Simulation summary

diamond cubic elemental silicon, (Te_Si + S_Si) complex, charge 0, C3v symmetry, atom: the defect's S, with 3 Si as neighbours / RPBE at r²SCAN's lattice / ωE (stiffest axis, all other atoms clamped, 64-site cell, 1 k-point): 266 cm^-1
β-Si3N4(0001) with 6.0 NH2 and 6.0 NH per nm², band of the Hf-N stretch of NH2 bonded to Hf (one mode per cell) at the reacting site before the step N-Hf(NH2)(NEtMe)2* + NH3 → N-Hf(NH2)2(NEtMe)* + HNEtMe (earlier: Hf(NEtMe)4 binds at N-H and loses NEtMe as HNEtMe, then NH3 replaces the grafted group's NEtMe with NH2, releasing HNEtMe), 1.5 nm² cell / rev-vdW-DF2 (remark: not checked against measurements; less sure, as it couples to atoms that were held) / infrared intensity per cell for polarization perpendicular to the surface: 2.2 km/mol
amorphous GaZnO_x (Ga/Zn = 2/1), O atom (neighbours Ga at 1.86 Å (which has 4 O), Ga at 1.90 Å (4 O), Ga at 1.92 Å (2 O); 2.77 Å from the defect) at an O vacancy holding one H (charge 0; as H on metal; the missing O was bonded to 2 Ga and 1 Zn; nearest metals Zn at 1.7 Å, Ga at 2.1 Å, Ga at 2.5 Å, Ga at 3.0 Å and Ga at 3.2 Å) / HSE06 on r²SCAN geometries (remark: a learned potential made the glass; it may ionize in a larger cell; this form is never the stable one in HSE06) / s-channel spin population in the atom's projector augmented-wave sphere: 0.007 electrons / α minus β p-electron population in the atom's PAW sphere: 0.040 electrons
the reaction Al(CH3)(Cp)* → Al(CH3)* + (Cp)* on Al-terminated D023-ZrAl3(110) / harmonic transition-state theory on RPBE//rev-vdW-DF2 (remark: no saddle, as the path falls straight to the products) / log10 of the reverse rate coefficient in s⁻¹ per surface site at 300 °C, for unit coverages of the reacting species: 8.7
H atom on hexafluoroacetylacetonate-precovered Ir(211), 1.6 hfac per nm², 1.82 nm² cell, hfac: hexafluoroacetylacetonate / r²SCAN+rVV10//rev-vdW-DF2 (remark: the same calculation in rev-vdW-DF2 missed its lab check on clean surfaces) / E_form (ref. H2(g)): -0.87 eV
rearranged form of bare monoclinic ZrO2(001), after replacing 8.4 O per nm² by S, periodic surface cell, 1.07 nm² in area / r²SCAN+rVV10 (remark: a rebuilt layer, which a real surface needn't reach) / number of broken back bonds per cell: 2
hydroxylated (101) surface of α-cristobalite SiO2, 4.9 OH nm⁻², all single silanols, reaction O-WCl4* + Si2H6 → O-WHCl3* + SiH2(SiH3)Cl (ligand swap with a co-reactant; following O-H* + WCl5 → O-WCl4* + HCl; the grafted W is bonded to one O and one OH of the surface), slab model with a 1.63 nm² lateral cell / transition-state theory on HSE06-D3(BJ)//r²SCAN+rVV10 with a ωB97M-V cluster correction (remark: not checked against measurements; the reference surface relaxed to a lower form) / log10 of the gas-surface reaction rate in s⁻¹ per free site at a reactant gas pressure of 1 Torr and 100 °C: -5.3 / log10 of the gas-surface reaction rate in s⁻¹ per free site at a reactant gas pressure of 1 Torr and 200 °C: -3.6 / log10 of the gas-surface reaction rate in s⁻¹ per free site at a reactant gas pressure of 1 Torr and 300 °C: -2.5 / log10 of the gas-surface reaction rate in s⁻¹ per free site at a reactant gas pressure of 1 Torr and 400 °C: -1.7 / log₁₀ of the first-order rate constant for reaction from the adsorbed state, in s⁻¹, at 100 °C: -0.1 / log₁₀ of the first-order rate constant for reaction from the adsorbed state, in s⁻¹, at 200 °C: 2.6
pristine (001) facet of m-HfO2, surface Hf atom (bonded to 6 O, and to F of the adsorbate; 1.0 Å below the adsorbate-free surface's top heavy atom; one of 2 alike) beside intact adsorbed MoF6, surface coverage 0.95 nm⁻² / r²SCAN+rVV10 (remark: the surface is metastable, as it has a lower form; partly dissociated, with a bond stretched by over 18%; at best metastable, as a reacted form is lower; a bond of the surface opens) / length of the shortest hafnium–oxygen bond: 1.99 Å / maximum bond distance r_max(Hf–O): 2.80 Å / Hf–F bond length to the adsorbate: 2.49 Å
metallic rhodium [Fm-3m], copper as a solute on the (111) face, surface: vicinal (332) (unreconstructed), step: B (close-packed, triangular microfacet), terrace width: 12.3 Å, line density: 1 Cu/8.0 Å of step, site: substitutional Cu_Rh (top layer, step foot) / DFT (PBEsol) / vertical position with respect to the bulk-terminated step edge (positive upward): -2.16 Å / lateral position relative to the bulk-terminated step edge (lower-terrace side positive): 0.83 Å / d_min(Cu-Rh): 2.60 Å
a single Ag adatom on Au(111) under 1.5% of biaxial compression / transition-state theory on PBEsol with r²SCAN+rVV10's prefactor (remark: not checked against measurements; only a scale, as the barrier is under 3 kT) / single-path hopping rate in the most favourable direction at 100 °C: 1.1e+11 s⁻¹ / single-path hopping rate in the most favourable direction at 250 °C: 2.2e+11 s⁻¹ / single-path hopping rate in the most favourable direction at 400 °C: 3.4e+11 s⁻¹
niobium monophosphide [I41md], free-standing (112) nanofilm (thickness 0.66 nm), 6-atomic-layer slab with inequivalent surfaces, ordered H overlayer adsorbed on the Nb-terminated top at a coverage of 3.4 atoms nm⁻², current in the [11-1] direction at 300 K / r2SCAN meta-GGA (remark: not checked against measurements; very sensitive to the Fermi level) / ballistic conductance normalised to width: 1.76 G₀/nm / Sharvin conductance per unit area: 0.208 ×10¹⁵ S/m² / ballistic conductance per unit area relative to bulk: 5.89 / σ/σ_bulk (same constant τ): 3.59
amorphous InGaZnO4, O atom (bonded to 3 In and 1 Zn; 3.48 Å from the defect) at an O vacancy holding one H (charge -1; as H on metal; the missing O was bonded to 1 Ga and 3 Zn; nearest metals Zn at 1.6 Å, Zn at 1.8 Å, Ga at 1.9 Å, Zn at 2.0 Å and In at 3.4 Å) / HSE06 on r²SCAN geometries (remark: such values missed their lab check; a learned potential made the glass; metals trap two of the electrons, and in HSE06 such forms are almost never as stable as charge +1) / NQCC C_Q for ¹⁷O: -3.28 MHz